{"formula": "clean monoclinic ZrO₂(001)", "case": "ordered monolayer of the alcohol C10H5F17O (R-OH → RO* + H*, R = 1H,1H,2H,2H-perfluorodecyl, H* on a surface anion), 3.73 molecules per nm², 1 per cell", "xc": "r2SCAN+rVV10 on rev-vdW-DF2 geometries", "remark": "not checked against measurements; the surface may rebuild to a lower form", "energy of reaction per attached molecule starting from the unfunctionalised substrate and the gas (negative if downhill) [eV]": -2.93}
{"formula": "clean rutile TiO₂ (110) surface", "case": "ordered monolayer of the phosphonic acid C2H7O3P (R-PO(OH)2 → RPO3H* + H*, R = ethyl, H* on a surface anion), 3.49 molecules per nm², 2 per cell", "xc": "optB88-vdW on rev-vdW-DF2 geometries", "remark": "not checked against measurements; sensitive to the slab's thickness; protons moved, so the layer isn't quite the equation's product", "energy of reaction per attached molecule starting from the unfunctionalised substrate and the gas (negative if downhill) [eV]": -2.66}
{"formula": "bare Ta(110)", "case": "ordered monolayer of the sulfonic acid C4H10O3S (R-SO3H → RSO3* + ½ H2, R = butyl), 5.21 molecules per nm², 2 per cell", "xc": "r2SCAN+rVV10 on rev-vdW-DF2 geometries", "remark": "not checked against measurements", "energy of reaction per attached molecule starting from the unfunctionalised substrate and the gas (negative if downhill) [eV]": -2.91, "Φ_bare [eV]": 5.00}